DFT results

HSE06 hybrid DFT gives a neutral carbon-on-nitrogen antisite (CN) (site 3 of 3) in HfTi₅C₃N₃ (#99) (48-atom simulation cell) a DOS within ~0.4 eV of E_F of 0.229 states/eV per atom.
HSE06 hybrid DFT gives an iron substitutional on silicon (FeSi) in barium disilicide (BaSi₂) (#191) (site fraction 1/24) a DOS within ~0.4 eV of E_F of 0.376 states/eV per atom, a DOS spin polarization near E_F of -2.85 %, a total spin moment m_s of the cell of 2.639 Bohr magnetons and a highest spin moment of any atom of 2.963 Bohr magnetons.
vdW-DF3-opt2 gives Sc₂CoP (#38) a volume per atom of 16.1 Å³ per atom.
DFT (PBEsol) predicts that the (001) NbWMo₂C₂ surface (#4) (t_film = 12.1 Å) has an E_surf of 3.54 J m⁻².
r2SCAN meta-GGA predicts that a zirconium substitutional on titanium (ZrTi) (13-fold site) in Ti₄MnAu₃ (#123) (6.25% Zr-doped) has a cell parameter a of 2.994 Å, a unit-cell edge length c of 14.44 Å, an average distance from the dopant site to its 13 nearest neighbors of 2.853 Å and an atomic volume change ΔΩ/Ω_0 of 1.401 %.
EAM (force field) predicts that the (101) TiAu₄ surface (#87) (t_film = 16.9 Å) has an E_surf of 1.17 J m⁻².
DFT-LDA predicts that a copper substitutional on iridium (CuIr) in Sc₄IrBi₂ (#15) (site fraction 1/4) (remark: doubtful: it includes the strain energy of another functional's geometry) has a substitution energy E_sub of 1.74 eV.
HSE06 hybrid DFT gives the (10-10) AuBi₂Sb surface (#166) (t_film = 6.2 Å) a DOS within ~0.2 eV of E_F of 0.257 states/eV per atom.